Calculated properties

Within HSE06 on r2SCAN geometries, a single Ir impurity atom in glassy SiOₓ with x = 1.75 (defect charge +3, E_F at mid-gap, mean over cells (lowest-energy site in each)) (remark: not checked against measurements; the glass is a bond-switching model) is found to have a solution energy (against a free Ir atom) of 1.58 eV.

Within HSE06 ΔSCF on r2SCAN+rVV10 geometries, an N atom (in C11H25HfN3; bonded to 2 C and Hf) of reacted HfCp(NMe2)3 (turned into C11H25HfN3 (with H2 from the slab, on O)) on α-quartz SiO2(0001) with a geminal silanol density of 9.7 nm⁻² (adsorbed at a surface density of 0.70 × 10¹⁴ per cm²) (remark: not checked against measurements; other products may be lower) is found to have a core-level N 1s binding-energy shift (relative to N bonded to 2 C and Hf in gaseous HfCp(NMe2)3, a mean over 3 such atoms) of 1.11 eV.

Within DFT (r2SCAN), an In atom (bonded to 6 O; 3.02 Å from the defect) at an O vacancy holding one H (charge -1; as H on metal; the missing O was bonded to 3 In and 1 Ga; nearest metals Ga at 1.5 Å, In at 2.4 Å, In at 2.4 Å, In at 2.5 Å and Ga at 3.6 Å) in In-Ga-O in the amorphous phase (In:Ga at. ratio 1:1) (remark: such values missed their lab check, which had only other elements; a learned potential made the glass; it may ionize in a larger cell; metals trap two of the electrons, and in HSE06 such forms are almost never as stable as charge +1) is found to have a quadrupole coupling C_Q of ¹¹⁵In of 206 MHz and a field-gradient asymmetry η of 0.79.

Mo on Ti's site in tetragonal SrTiO3 in I4/mcm (charge +1, spin 1/2, about C1 symmetry, nucleus: O with 1 Ti at 1.91 Å, 1 Mo at 2.02 Å and 2 Sr at 2.71 to 2.74 Å, 2.02 Å from the atom with the most spin) was studied in hybrid DFT (HSE06) (remark: some of the distortion may be the host's own), where its principal ¹⁷O hyperfine value (smallest in size) equals 5.83 MHz, its principal ¹⁷O hyperfine value (middle in size) equals 6.94 MHz, its principal ¹⁷O hyperfine value (largest in size) equals -7.30 MHz and its core-polarization part of the isotropic ¹⁷O hyperfine coupling equals 2.51 MHz.

Within PBEsol ΔSCF on r2SCAN geometries, Ir at an interstitial site in zinc-blende GaAs in F-43m (charge -1, atom: As with 4 Ga at 2.41 to 2.79 Å and 1 Ir at 2.48 Å, 2.5 Å from the defect) (remark: such values missed their lab check; one k-point can split like atoms by about 0.3 eV) is found to have a core-level As 3d binding-energy shift (relative to the perfect crystal) of -0.40 eV.

a supported Bi_3 cluster on a single layer of MoTe2 (unreacted with the surface) was studied in DFT-PBEsol (remark: the same calculation in r2SCAN+rVV10 missed its lab check), where its energy of the heaped or upright form less the flat-lying form equals 1.04 eV.

gaseous GaMe2(AsH3) (name: (arsine)dimethylgallium) was studied in G0W0@ωB97X-D3(BJ)//ωB97X-D3(BJ) (remark: not checked against measurements), where its binding energy of occupied level 7 (counted from the highest, with levels of like energy grouped) equals 13.5 eV, its binding energy of occupied level 8 (counted from the highest, with levels of like energy grouped) equals 13.6 eV, its binding energy of occupied level 9 (counted from the highest, with levels of like energy grouped) equals 13.9 eV, its binding energy of occupied level 10 (counted from the highest, with levels of like energy grouped) equals 13.9 eV, its binding energy of occupied level 11 (counted from the highest, with levels of like energy grouped) equals 21.2 eV and its binding energy of occupied level 12 (counted from the highest, with levels of like energy grouped) equals 21.4 eV.

An N atom (in C12H29N3Ta; bonded to 2 C and Ta; one of 2 alike) of the adsorbed product of the step O-H* + Ta(NtBu)(NEt2)3 → O-Ta(NtBu)(NEt2)2* + HNEt2 on a-Ta2O5 (4.7 OH/nm²) (adsorbed at a surface density of 0.79 × 10¹⁴ per cm²) was studied in PBEsol ΔSCF on r2SCAN+rVV10 geometries (remark: its lab check passed, but had no case like this; one small patch, and a learned potential made the glass; the surface is metastable, as it has a lower form; the product may have lower forms), where its core-level N 1s binding energy (from the vacuum level of the adsorbate-free surface, calibrated to one measured line) equals 401.93 eV.

A Cl atom (bonded to Si; one of 2 alike) of intact adsorbed SiCl2 on Ru(0001), with a full layer of H in fcc hollows (coverage 0.99 per nm²) was studied in r2SCAN ΔSCF on r2SCAN+rVV10 geometries (remark: its lab check passed, but had no case like this; a bond of the surface opens), where its core-level Cl 2p3/2 binding energy (from the Fermi level, calibrated to one measured line) equals 198.87 eV.

Within ωB97M-V/SMD//B3LYP-D4, the third transition state in the aqueous cleavage of the Si-O bond of Si(CH3)2(OH)-OSi(OH)3 (a cluster model of a low-k organosilicate) by H2PO4⁻ (3 further explicit waters, etchant at 1 mol/L, associative path; at this point: Si-O breaks and 2 H transfers) is found to have a Si-O Wiberg bond order (bond to the leaving group) of 0.32, an intrinsic atomic orbital charge on the central Si of 1.66 e and an intrinsic atomic orbital charge on the leaving O of -1.01 e.

Within PBEsol on HSE06 geometries, an Ir-for-Si substitution in zinc-blende SiC (3C polytype, charge 0, spin 1/2, about Cs symmetry, nucleus: C with 4 Si at 1.88 to 1.89 Å, 4.77 Å from the atom with the most spin, mean of 2 alike, the 3rd highest in isotropic coupling's size of 4 such) (remark: probably depends on the cell's size) is found to have an isotropic ¹³C hyperfine coupling a of 11.5 MHz, an axial ¹³C hyperfine coupling b (A∥ = a + 2b) of 0.47 MHz and a net spin on the atom (in its Voronoi cell) of 0.007 electrons.

Within hybrid DFT (HSE06), an As-for-S substitution in ordered GeSe0.25S0.75 in P-1 (alloy with ordered site occupancy, 2i crystallographic site with 3 adjacent germanium atoms, 2.44 Å away on average) (remark: not checked against measurements) is found to have a lowest stable charge of -1 e.

Within DD-RSH-CAM, Mo at an interstitial site in ZrSiO4 in I41/amd is found to have a distance from the Mo atom to its nearest neighbour, O (charge +6) of 1.69 Å, a distance from the Mo atom to its nearest neighbour, O (charge +5) of 1.70 Å, a distance from the Mo atom to its nearest neighbour, O (charge +4) of 1.81 Å, a distance from the Mo atom to its nearest neighbour, O (charge +3) of 2.01 Å, a distance from the Mo atom to its nearest neighbour, O (charge +2) of 2.07 Å and a distance from the Mo atom to its nearest neighbour, O (charge +1) of 2.12 Å.

Within DFT (r2SCAN), cleavage through a sheet of Si on Cu sites in the (100) plane of Cu in Fm-3m (3.92 Si atoms/nm² (1 per 4 primitive surface cells), charge-neutral supercell, cleaved between atomic layers 1.79 Å apart) (remark: this method missed its lab check) is found to have a change in the relaxed work of separation per Si atom (its segregation energy from the crystal to the new surface, negative if it embrittles) of -0.29 eV and a relative change in the relaxed work of separation (from the pure crystal's) of -5.3 %.

Ba on Hf's site next to a vacancy of O in monoclinic HfO2 in P21/c (charge -3, spin 1/2, on the O site with 3 Hf at a mean 2.08 Å, about C1 symmetry, nucleus: Hf with 6 O at 2.02 to 2.32 Å, 3.25 Å from the atom with the most spin) was studied in DD-PBE0 on HSE06 geometries, where its net spin on the atom (in its Voronoi cell) equals 0.041 electrons.

the first intermediate in the aqueous cleavage of the Si-N bond of Si(SiH3)2(NH2)-NHSiH3 (a cluster model of silicon-rich nitride) by F⁻ (3 further explicit waters, etchant at 1 mol/L, associative path; at this point: adduct) was studied in B3LYP-D4/C-PCM, where its Si-N distance (bond to the leaving group) equals 1.778 Å, its Si-F distance (new bond) equals 1.831 Å and its angle between the new bond and the bond to the leaving group equals 86 degrees.

the F_O defect in melt-quenched amorphous InGaZnO4 (quench rate: 270 K/ps) (site-averaged (n = 3), defect anion environment 1 In + 1 Ga, E_F at the conduction band minimum, reference states ½F2 and ½O2) was studied in hybrid DFT (HSE06) (remark: a learned potential made the glass; not checked against measurements), where its formation energy (charge +1) equals -1.04 eV.

Within optB86b-vdW, a bilayer of PtSSe (Se-Pt-S from the bottom) on GaS midway between AbbA BcA and AbbA CaB stacking (stacking order: bottom → top, anions: uppercase, in-plane lattices: strained to match) (remark: not checked against measurements; sensitive to the choice of valence shells) is found to have an energy relative to AbbA BcA stacking of 11.99 meV per unit cell and an interlayer spacing between the facing atomic planes of 3.234 Å.

Within optB88-vdW//rev-vdW-DF2, the dissociation of adsorbed Hf(NH2)F into adsorbed Hf(NH2) and F on the Hf/N-terminated HfN(100) surface (remark: this method puts whole depositions too far uphill) is found to have a reaction energy (each species adsorbed separately) of 0.96 eV.

Within r2SCAN molecular dynamics, one impact of a neutral 15 eV Ar atom on amorphous Al2O3 with no surface termination (θ = 0°, aim point 0.1 Å from the topmost Al, impact parameter 0.10 Å to an Al 0.5 Å below the top and 1.69 Å to an O at the top, T = 0 K) (remark: the total energy wasn't well conserved; one trajectory, not a mean; a learned potential made the glass) is found to have a kinetic energy of the atoms that stay (at the run's end, after 192 fs) of 6.05 eV, a gain in potential energy (at the run's end, after 192 fs) of 5.52 eV and an energy carried off by the damping that stands for the surrounding solid (at the run's end, after 192 fs) of 2.55 eV.

The band of the symmetric C-H stretch of CH2 bonded to C and Ir (one mode per cell) at the reacting site after the step Pt(MeCp)Me3 → C9H15Pt* + H* (Pt(MeCp)Me3 dissociates at a C-H bond of the ring's methyl) on Ir(111), with a quarter layer of O in fcc hollows (2×2) (1.0 nm² cell) was studied in DFT-PBEsol (remark: not checked against measurements; the product may have lower forms), where its infrared intensity (per cell, field normal to the surface) equals 0.2 km/mol.

A Rh-for-Mg substitution in MgO in Fm-3m (total magnetization (μB): 1 for q = 0, 2 for q = -1) was studied in DFT (r2SCAN) (remark: such barriers missed their lab check, and real ones can be far lower), where its classical capture barrier from the configuration-coordinate curves (electron capture at charge 0) equals 0.03 eV, its Marcus capture barrier (electron capture at charge 0) equals 0.05 eV and its Marcus capture barrier (hole capture at charge -1) equals 0.82 eV.

A C atom (in C5H5; bonded to H and 2 C, and to Ti of the surface; one of 5 alike) of reacted HfCp(NMe2)3 (split into C6H18HfN3 (on Si and Ti) and C5H5 (on Ti)) on bare C54-TiSi2(001) (coverage 0.64 per nm²) was studied in PBEsol ΔSCF on r2SCAN+rVV10 geometries (remark: its lab check passed, but had no case like this; the thin slab distorts; the surface is metastable, as it has a lower form; other products may be lower), where its core-level C 1s binding energy (from the Fermi level, calibrated to one measured line) equals 284.52 eV.

Co(CH3NC(CH3)NCH2)(Me-amd) adsorbed on Co/Si-terminated CoSi2(110) (Me-amd: N,N'-dimethylacetamidinate) was studied in optB88-vdW//rev-vdW-DF2 (remark: the same calculation in rev-vdW-DF2 missed its lab check), where its formation energy (against Co(s), CH4(g), NH3(g) and H2(g)) equals 6.84 eV.

Within r2SCAN ΔSCF on r2SCAN+rVV10 geometries, a Si atom (in C3H9Si; bonded to 3 C, and to O of the surface) of reacted SiMe3Cl (split into C3H10OSi (with OH from the slab, with no bond to the surface) and Cl (on Zn)) on hydroxylated wurtzite ZnO(10-10), with 3.0 terminal OH, 3.0 bridging OH and 3.0 H2O per nm² (coverage 0.75 per nm²) (remark: not checked against measurements; other products may be lower) is found to have a core-level Si 2p3/2 binding-energy shift (relative to Si bonded to 3 C and Cl in gaseous SiMe3Cl) of -1.21 eV, an initial-state part of the Si 2p3/2 shift (relative to Si bonded to 3 C and Cl in gaseous SiMe3Cl) of -0.48 eV and a final-state (screening) part of the Si 2p3/2 shift (relative to Si bonded to 3 C and Cl in gaseous SiMe3Cl) of -0.73 eV.

the gas-phase dissociation BMe3(SMe2) → BMe2(SMe2) + CH3 was studied in CCSD(T)//ωB97X-D3(BJ) (remark: not checked against measurements), where its bond dissociation energy at 0 K equals 3.81 eV.

A Ti-for-Hf substitution paired with a P-for-Si substitution in hafnon (HfSiO4) (charge -2, C1 symmetry, atom: the defect's P, with 3 O and 1 Si as neighbours) was studied in RPBE at r2SCAN's lattice, where its single-atom (Einstein) wavenumber (stiffest axis, with all other atoms held) equals 665 cm-1.

An Y-for-Al substitution paired with a Ge-for-Al substitution in wurtzite AlN in P63mc (charge state +1) was studied in DFT (r2SCAN) (remark: such values missed their lab check), where its initial-state N 1s binding-energy shift from the perfect crystal (one atom 1.2 Å from the defect's centre) equals 0.88 eV, its initial-state N 1s binding-energy shift from the perfect crystal (one atom 2.4 Å from the defect's centre) equals 1.50 eV, its initial-state N 1s binding-energy shift from the perfect crystal (one atom 2.5 Å from the defect's centre) equals 1.44 eV, its initial-state N 1s binding-energy shift from the perfect crystal (one atom 2.7 Å from the defect's centre, the lower in value of 2 sorts there) equals -0.03 eV, its initial-state N 1s binding-energy shift from the perfect crystal (one atom 2.7 Å from the defect's centre, the higher in value of 2 sorts there) equals 0.17 eV and its initial-state N 1s binding-energy shift from the perfect crystal (one atom 3.3 Å from the defect's centre, the lower in value of 2 sorts there) equals 0.88 eV.

One H2O molecule in TiSi2O6 (amorphous) (at one cell's bottleneck, in a ring of 3 Ti, 6 Si and 9 O atoms, centred 2.05 Å from the nearest atom of the undisturbed glass, closest contact H to O 1.85 Å) was studied in r2SCAN+rVV10 (remark: not checked against measurements; a learned potential made the glass; bonds of the glass change; a lower path may be missing), where its barrier to permeation (highest point of the easiest path through the glass, relative to the free gas) equals 0.20 eV, its barrier to diffusion (highest point of the easiest path through the glass, relative to the lowest site) equals 1.78 eV and its zero-point correction to the barrier to permeation equals 0.09 eV.

A Ga atom (bonded to 4 O; 3.85 Å from the defect) at interstitial H (charge -1; as H on metal; nearest metals Zn at 1.7 Å, Ga at 1.8 Å, Zn at 2.6 Å, Ga at 2.7 Å and Zn at 2.7 Å) in Ga-Zn-O in the amorphous phase (Ga:Zn at. ratio 1:1) was studied in LAK on r2SCAN geometries (remark: such values missed their lab check; a learned potential made the glass; usually not the lowest form at this charge), where its quadrupole coupling C_Q of ⁷¹Ga equals 13.1 MHz.

Within DFT-PBEsol, diffusion of Pt along the fcc Rh Σ5 (310)[001] symmetric tilt GB (remark: the same calculation in r2SCAN missed its lab check) is found to have a migration barrier of the pair of substitutional Pt and a vacancy on Rh sites (along [001]) of 1.14 eV, a migration barrier of the pair of substitutional Pt and a vacancy on Rh sites (along [1-30]) of 1.16 eV and a migration barrier of the Pt interstitial or interstitialcy (along [1-30]) of 0.62 eV.

An O atom (bonded to 1 O at 1.45 Å and 2 Zn at 2.15 to 2.17 Å; bonded to the added O; 5.4 Å into the amorphous InGaZnO4 from the interface) at interstitial O (charge 0; 5.3 Å into the amorphous InGaZnO4 from the interface) in a stack of bilayer of a-Al2O3 on top of a-InGaZnO4 was studied in PBEsol ΔSCF on HSE06 geometries (remark: atoms' shifts narrowly missed their lab check; one small model of the interface; includes a wider rearrangement of the stack), where its core-level O 1s binding-energy shift (relative to the mean line inside the amorphous InGaZnO4 without the defect) equals 1.28 eV, its initial-state part of the O 1s shift (relative to the mean line inside the amorphous InGaZnO4 without the defect) equals 0.94 eV and its final-state (screening) part of the O 1s shift (relative to the mean line inside the amorphous InGaZnO4 without the defect) equals 0.34 eV.